Simulation summary

crystal & system & theory & remark & result \\
\hline
CH2CHO adsorbed on Mo(321) & - & optB88-vdW//rev-vdW-DF2 & the same calculation in rev-vdW-DF2 missed its lab check & formation energy relative to CH$_4$(g), H$_2$O(g) and H$_2$(g) 0.37 eV \\
Al(CH3)F adsorbed on Ru(0001) & - & optB88-vdW//rev-vdW-DF2 & the same calculation in rev-vdW-DF2 missed its lab check; some starts fell apart, so it may be short-lived & reaction energy to form it from solid aluminum and gaseous CH$_4$, HF and H$_2$ -2.48 eV \\
Cl on O's site in amorphous InGaZnO4 & at an O site originally bonded to Ga at 1.82 Å, Zn at 2.01 Å, In at 2.11 Å, Fermi level at the conduction band minimum, against ½Cl2 and ½O2 & r²SCAN & a learned potential made the glass; not checked against measurements; one site in one model & E$_{form}$, charge state +1 1.57 eV \\
surface vacancy on fcc Rh(110) & unreconstructed & RPBE & not checked against measurements & formation energy E$_f$, bulk reference 0.46 eV \\